Simulation summary

We ran DFT-PBEsol on In4Al4P7As (space group Pm) and found that its a-axis lattice constant is 6.971 Å, its lattice constant b is 4.023 Å and its unit-cell parameter c is 13.37 Å.
We ran DFT-r2SCAN on monoclinic rubidium potassium thallium bromide (Rb₂KTlBr₄) (space group P2/m, monoclinic) and found that its a-axis lattice constant is 8.300 Å, its lattice constant b is 4.797 Å and its unit-cell parameter c is 8.323 Å.
When N replacing O (next to 3 Co and 1 Cu) in monoclinic copper cobalt chromium oxide (Cu₂CoCrO₄) (space group C2/m, monoclinic) (substituted fraction x = 1/16) is calculated with DFT-PBEsol, the a-axis lattice constant is 4.885 Å, the lattice constant b is 2.885 Å, the unit-cell parameter c is 11.37 Å, the avg. dopant–NN distance (4 neighbors) is 1.843 Å and the volume change per atom is -0.131 %.
We ran DFT-PBEsol on Cd substituting for Ga in MnCuGa (space group P-62m) (1 in 9) and found that its a-axis lattice constant is 7.018 Å, its unit-cell parameter c is 2.733 Å, its avg. dopant–NN distance (12 neighbors) is 2.700 Å and its volume change per atom is 1.947 %.
We ran DFT-r2SCAN on tetragonal Mg-Zr-Ni compound MgZrNi₂ (space group P4/mmm, tetragonal) and found that its a-axis lattice constant is 4.446 Å, its unit-cell parameter c is 3.044 Å, its crystal density is 6.426 g/cc, its average nearest-neighbor distance is 2.694 Å and its avg. distance from Zr to its 14 NNs is 2.873 Å.
We ran DFT-r2SCAN on Zn substituting for Cu in Cu2GaAlS4 (space group I-42m) (10% Zn) and found that its a-axis lattice constant is 5.306 Å, its unit-cell parameter c is 10.64 Å, its avg. dopant–NN distance (4 neighbors) is 2.330 Å and its volume change per atom is 1.611 %.
When MgCdZnO3 (space group C2/m) is calculated with DFT-r2SCAN, the a-axis lattice constant is 13.78 Å, the lattice constant b is 3.088 Å, the unit-cell parameter c is 6.254 Å and the angle between the a and c axes of the conventional cell is 103.2 °.
When trigonal titanium silicide (Ti₂Si) (space group P31m, trigonal) is calculated with DFT-r2SCAN, the a-axis lattice constant is 6.860 Å and the unit-cell parameter c is 3.459 Å.
When Zr3Sn (space group Cmcm) is calculated with DFT-r2SCAN, the a-axis lattice constant is 6.702 Å, the lattice constant b is 10.30 Å, the unit-cell parameter c is 5.181 Å, the crystal density is 7.288 g/cc, the average nearest-neighbor distance is 2.989 Å and the minimum nearest-neighbour distance is 2.976 Å.
We ran DFT-r2SCAN on P replacing N in trigonal Y₂CN₂O₂ (space group P3̄m1, trigonal) (substituted fraction x = 1/18) and found that its a-axis lattice constant is 3.724 Å, its unit-cell parameter c is 8.252 Å, its average nearest-neighbor distance at the doped site is 1.605 Å and its volume change per atom is 1.757 %.
When Fe2CoNi9 (space group P4/mmm) is calculated with DFT-r2SCAN, the a-axis lattice constant is 3.493 Å and the unit-cell parameter c is 10.59 Å.
When Br replacing S in hexagonal cesium ytterbium sulfide (CsYbS₂) (space group P6₃/mmc, hexagonal) (substituted fraction x = 1/16) is calculated with DFT-r2SCAN, the a-axis lattice constant is 4.080 Å, the unit-cell parameter c is 16.03 Å, the avg. dopant–NN distance (3 neighbors) is 2.975 Å and the volume change per atom is 1.373 %.
When orthorhombic indium gallium telluride (In₃GaTe₄) (space group Cmmm, orthorhombic) is calculated with DFT-r2SCAN, the a-axis lattice constant is 8.690 Å, the lattice constant b is 12.27 Å and the unit-cell parameter c is 4.372 Å.
We ran DFT-HSE06 on S replacing O (site 1 of 4) in orthorhombic scandium lead zirconium oxide (Sc₂PbZrO₆) (space group Pmn2₁, orthorhombic) (substituted fraction x = 1/24) and found that its a-axis lattice constant is 7.934 Å, its lattice constant b is 5.881 Å, its unit-cell parameter c is 5.501 Å, its avg. dopant–NN distance (3 neighbors) is 2.452 Å and its volume change per atom is 2.885 %.
We ran DFT-r2SCAN on trigonal Rh-Al compound Rh₂Al₃ (space group P3̄m1, trigonal) and found that its a-axis lattice constant is 4.160 Å, its unit-cell parameter c is 5.094 Å, its crystal density is 6.237 g/cc, its average nearest-neighbor distance is 2.500 Å and its minimum nearest-neighbour distance is 2.492 Å.
When Sb replacing S in orthorhombic francium magnesium sulfide (Fr₂MgS₂) (space group Ibam, orthorhombic) (substituted fraction x = 1/12) is calculated with DFT-HSE06, the a-axis lattice constant is 7.688 Å, the lattice constant b is 14.31 Å, the unit-cell parameter c is 6.655 Å, the avg. dopant–NN distance (2 neighbors) is 2.880 Å and the volume change per atom is 3.284 %.
When In replacing Ga in trigonal Sr-Rh-Ga compound Sr₆RhGa₂ (space group P31m, trigonal) (substituted fraction x = 1/6) is calculated with DFT-r2SCAN, the a-axis lattice constant is 8.993 Å, the unit-cell parameter c is 4.442 Å, the avg. dopant–NN distance (9 neighbors) is 3.550 Å and the volume change per atom is 1.240 %.
When orthorhombic Sr-Pt-Cu-Al compound SrPtCuAl₅ (space group Imm2, orthorhombic) is calculated with DFT-r2SCAN, the a-axis lattice constant is 4.078 Å, the lattice constant b is 7.292 Å, the unit-cell parameter c is 9.904 Å, the crystal density is 5.425 g/cc, the average nearest-neighbor distance is 2.542 Å and the minimum nearest-neighbour distance is 2.340 Å.
We ran DFT-r2SCAN on As replacing N in tetragonal MgGeN₂ (space group I4̄2d, tetragonal) (substituted fraction x = 1/20) and found that its a-axis lattice constant is 4.750 Å, its unit-cell parameter c is 8.631 Å, its avg. dopant–NN distance (4 neighbors) is 2.338 Å and its volume change per atom is 3.825 %.
We ran DFT-r2SCAN on orthorhombic silver gallium platinum oxide (AgGaPtO₄) (space group Imma, orthorhombic) and found that its a-axis lattice constant is 6.009 Å, its lattice constant b is 6.387 Å and its unit-cell parameter c is 8.818 Å.
We ran DFT-r2SCAN on Zn replacing Si (next to 1 Ge, 4 Mo, 4 Si and 1 W) in orthorhombic MoW₂Ge₃Si₃ (space group Fmm2, orthorhombic) (substituted fraction x = 1/12) and found that its a-axis lattice constant is 4.613 Å, its lattice constant b is 4.613 Å, its unit-cell parameter c is 24.15 Å, its avg. dopant–NN distance (10 neighbors) is 2.651 Å and its volume change per atom is 0.382 %.
When NbW4AlN6 (space group P3m1) is calculated with DFT-r2SCAN, the a-axis lattice constant is 2.977 Å and the unit-cell parameter c is 18.33 Å.
We ran DFT-r2SCAN on triclinic LiHFeAsO₅ (space group P1̄, triclinic) (remark: not the ground state) and found that its a-axis lattice constant is 5.272 Å, its lattice constant b is 5.498 Å and its unit-cell parameter c is 7.411 Å.
We ran DFT-r2SCAN on hexagonal Sc₂TeSe (space group P6̄m2, hexagonal) and found that its a-axis lattice constant is 3.956 Å, its unit-cell parameter c is 6.817 Å, its crystal density is 5.330 g/cc, its average nearest-neighbor distance is 2.816 Å and its minimum nearest-neighbour distance is 2.781 Å.
When Sb replacing Ag in hexagonal silver aluminum oxide (AgAlO₂) (space group P6₃/mmc, hexagonal) (substituted fraction x = 1/8) is calculated with DFT-r2SCAN, the a-axis lattice constant is 2.878 Å, the unit-cell parameter c is 12.42 Å, the avg. dopant–NN distance (2 neighbors) is 2.198 Å and the volume change per atom is 1.133 %.
When Ti4NbAl11 (space group P4mm) is calculated with DFT-r2SCAN, the a-axis lattice constant is 3.907 Å and the unit-cell parameter c is 16.50 Å.
We ran DFT-PBEsol on Mg replacing Al in D03 AlFe₃ (substituted fraction x = 1/8) and found that its a-axis lattice constant is 5.678 Å, its avg. dopant–NN distance (8 neighbors) is 2.493 Å and its volume change per atom is 0.966 %.
We ran DFT-HSE06 on orthorhombic Ga₂InP₂As (space group Imm2, orthorhombic) and found that its a-axis lattice constant is 3.997 Å, its lattice constant b is 4.012 Å, its unit-cell parameter c is 17.14 Å, its crystal density is 4.725 g/cc, its average nearest-neighbor distance is 2.428 Å and its avg. distance from Ga to its 4 NNs is 2.412 Å.
We ran DFT-HSE06 on N replacing O (site 2 of 4) in orthorhombic SiO₂ (space group Pmma, orthorhombic) (substituted fraction x = 1/24) and found that its a-axis lattice constant is 5.245 Å, its lattice constant b is 7.590 Å, its unit-cell parameter c is 8.035 Å, its avg. dopant–NN distance (2 neighbors) is 1.704 Å and its volume change per atom is 0.695 %.
We ran DFT-r2SCAN on hexagonal yttrium arsenide (Y₅As₃) (space group P6₃/mcm, hexagonal) and found that its a-axis lattice constant is 8.503 Å and its unit-cell parameter c is 6.120 Å.
When S substituting for Cl in TlCoBiCl6 (space group P312) (1 in 18) is calculated with DFT-HSE06, the a-axis lattice constant is 6.803 Å, the unit-cell parameter c is 7.162 Å, the avg. dopant–NN distance (2 neighbors) is 2.528 Å and the volume change per atom is -0.021 %.
When Sr2RuFeO6 (space group C2/m) is calculated with DFT-r2SCAN, the a-axis lattice constant is 9.613 Å, the lattice constant b is 5.546 Å and the unit-cell parameter c is 5.583 Å.